1. Al2Se5 (#87): r2SCAN+D3(BJ)-ATM (remark: without LO-TO splitting) highest optical phonon frequency at Γ 418 cm^-1
2. cerium oxyselenide (Ce2O2Se) (#164): PBEsol (remark: without LO-TO splitting) highest optical phonon frequency at Γ 358 cm^-1
3. K2CaZnSTe2 (Cm): r2SCAN (remark: without LO-TO splitting) highest optical phonon frequency at Γ 348 cm^-1
4. ordered In0.5Ga0.25Al0.25Sb0.75As0.25 (#1), under biaxial strain of +1% in the (001) plane: PBEsol (remark: without LO-TO splitting) highest optical phonon frequency at Γ 320 cm^-1